Simulation summary

Crystal & Symmetry & System & Functional & Remark & Result & lab value \\
\hline
NaCa$_3$SbO$_6$ & R$\bar{3}$c, #167 & - & r2SCAN & - & magnetic moment 0.00 μB per atom & - \\
Ca$_2$AuPb & P4/mmm, #123 & - & r2SCAN & - & room-temperature resistivity 17.0 μΩ-cm & - \\
Ba$_2$PdTe$_4$ & Immm, #71 & - & r2SCAN+rVV10 & - & mean atomic volume 36.8 Å^3/atom & - \\
silver niobate & C2/m, #12 & - & r2SCAN & - & density ρ 5.53 g cm⁻³; decomposition energy ΔE$_d$ (compound minus competing phases) 20 meV/atom; E$_{coh}$ 5.64 eV/atom & AgNbO3 (phase not stated): density 6.8 g/cm³ (theoretical (X-ray) density) \\
Nb$_7$B$_6$C$_3$ & Cmmm, #65 & - & r2SCAN & - & calculated band gap E$_g$ 0.00 eV & - \\
RbMoO$_3$Cl & Cm, #8 & - & HSE06 & - & calculated minimum vertical gap between the valence and conduction bands 3.84 eV & - \\
GaAlV$_2$O$_8$ & Cm, #8 & window: 50 200 & r2SCAN & - & wavenumber of the most intense infrared band in the 50–200 cm⁻¹ region 159 cm⁻¹; maximum IR mode intensity (50–200 cm⁻¹) 1418 km/mol per formula unit; total IR intensity per unit volume between 50 and 200 cm⁻¹ 13.06 km/mol per Å³; fraction of the full-spectrum IR intensity in the strongest line between 50 and 200 cm⁻¹ 8 %; ω$_{max}$(Γ) without LO-TO splitting 974 cm⁻¹ & - \\
BaNbO2N & Pmc21 & - & r2SCAN+rVV10 & - & density ρ 6.46 g cm⁻³; decomposition energy ΔE$_d$ (compound minus competing phases) -51 meV/atom; E$_{coh}$ 6.51 eV/atom & - \\
Au$_3$NbSe$_4$ & P$\bar{4}$3m, #215 & - & r2SCAN & - & density ρ 7.45 g cm⁻³; decomposition energy ΔE$_d$ (compound minus competing phases) 62 meV/atom; E$_{coh}$ 3.73 eV/atom & - \\
cesium zirconate & Cmcm, #63 & - & r2SCAN+rVV10 & - & ΔE$_f$ -2.73 eV/atom & - \\
KPd$_2$Se$_3$ & R$\bar{3}$m, #166 & - & optB86b-vdW & - & mean atomic volume 24.9 Å^3/atom & - \\
TmPt4Al & I4/mmm & - & r2SCAN & 4f moments left out & magnetic moment 0.00 μB per atom & - \\
CsCl$_3$ & Pnma, #62 & - & r2SCAN+rVV10 & - & density ρ 3.04 g cm⁻³; E$_{coh}$ 2.51 eV/atom & - \\
Rb7NaZn2O6 & P-1 & - & r2SCAN+rVV10 with independent particles and HSE06's gap, at long wavelengths & - & IPA birefringence Δn(0) in the static limit 0.050; index of refraction n(λ → ∞) at the independent-particle level 1.75 & - \\
Li5S2Cl & P3m1 & - & r2SCAN & - & mean atomic volume 16.9 Å^3/atom & - \\
β-ditantalum hydride & - & - & r2SCAN & - & ħω_p (r²SCAN) 5.96 eV; r2SCAN resistivity of a square wire of width 8 nm at 300 K 21.4 μΩ-cm; Ziman resistivity ρ$_e$-ph at T = 77 K (r²SCAN) 1.96 μΩ-cm; temperature coefficient of resistivity (TCR) due to electron-phonon scattering at 300 K 0.36 % per K; Drude relaxation time at 300 K (r2SCAN) 11.5 fs; ratio of the largest to the smallest principal resistivity calculated with r2SCAN 1.14 & - \\
Pb$_4$Se$_3$Cl$_2$ & P$\bar{3}$m1, #164 & - & r2SCAN+rVV10 & - & hole effective mass in the heaviest direction 5.00 m_0; energy separation to the next band at the valence band maximum 0.68 eV; minimum energy separation to the next conduction band for states near the CBM 0.67 eV; minimum splitting between the top two valence bands near the VBM 0.46 eV; energy of the lowest opposite-spin conduction state above the conduction band minimum 0.00 eV; depth of the highest opposite-spin valence state below the valence band maximum 0.00 eV & - \\
Ti$_3$GaB$_2$ & R3m, #160 & - & r2SCAN & - & calculated band gap E$_g$ 0.00 eV & - \\
PrLuO$_3$ perovskite & - & - & r2SCAN & - & density ρ 8.37 g cm⁻³; decomposition energy ΔE$_d$ (compound minus competing phases) -2 meV/atom & - \\
BaCu$_3$InS$_4$ & Ama2, #40 & - & HSE06 & - & ΔE$_f$ -0.92 eV/atom & - \\
Li$_2$NiAl & F$\bar{4}$3m, #216 & - & PBEsol & - & magnetic moment 0.00 μB per atom & - \\
SrPtSi$_3$ & I4mm, #107 & - & r2SCAN & - & density ρ 6.59 g cm⁻³; decomposition energy ΔE$_d$ (compound minus competing phases) -28 meV/atom; total DOS at the Fermi energy 0.29 per eV per atom & - \\
In(SH)S & Pmn2$_1$, #31 & - & r2SCAN & - & mean atomic volume 19.8 Å^3/atom & - \\
SrCoP & P6$_3$/mmc, #194 & no spin & r2SCAN & - & density ρ 5.03 g cm⁻³; E$_{coh}$ 3.96 eV/atom; total DOS at the Fermi energy 1.061 per eV per atom & - \\
BaZnO2 & P3121 & - & at 0 K, r2SCAN+rVV10 & - & max. clamped EO coefficient r$_{ij}$ 4.00 pm/V; clamped n³r along the optimal direction 30.5 pm/V; maximum clamped n³r/ε (ε along the applied field) 2.40 pm/V & - \\
BaCrS$_2$ & P4/nmm, #129 & - & r2SCAN & - & density ρ 4.32 g cm⁻³; decomposition energy ΔE$_d$ (compound minus competing phases) 13 meV/atom; E$_{coh}$ 4.52 eV/atom & - \\
CaZnGa & Imm2, #44 & - & PBEsol & - & density ρ 4.82 g cm⁻³; total DOS at the Fermi energy 0.36 per eV per atom & - \\
Mg2PCl & I-42d & - & r2SCAN+rVV10 & - & density ρ 1.94 g cm⁻³; decomposition energy ΔE$_d$ (compound minus competing phases) 205 meV/atom; E$_{coh}$ 3.26 eV/atom & - \\
BaNbVO$_6$ & Pc, #7 & - & r2SCAN & - & static relative permittivity 29.9 & - \\
CsSnSiH & P3m1, #156 & - & HSE06 & - & calculated minimum vertical gap between the valence and conduction bands 1.47 eV; density ρ 4.16 g cm⁻³ & - \\
Li$_5$Si$_2$ & R$\bar{3}$m, #166 & - & r2SCAN+rVV10, from the Fermi surface & - & mean free-carrier plasma frequency ω$_{pl}$ 4.49 eV & - \\
TeS & P3$_2$21, #154 & - & r2SCAN+D4 & - & mean atomic volume 29.3 Å^3/atom & - \\